We ran HSE12s on CaZrBi2 [R-3m, rhombohedral] (+2.4% uniaxial strain along [1-100]) and found that its N(E) within ~0.2 eV of EF is 0.182 states/eV per atom, its average vF is 6.187 10⁵ m/s, its energy difference ΔE with respect to the unstrained lattice is 3.009 meV per atom and its uniaxial stress (tension positive) is 1.415 GPa.
We ran PBEsol on ordered Sn0.75Ge0.25O2 [P-4m2, tetragonal] (at 10 GPa) and found that its mean atomic volume is 12.3 Å³/atom.